When the (100) surface plane of BaIr2In5 in Immm (t_film = 10.9 Å) is calculated with hybrid DFT (HSE06), the electronic density of states near the Fermi level (within about 0.2 eV) is 0.442 states/eV per atom.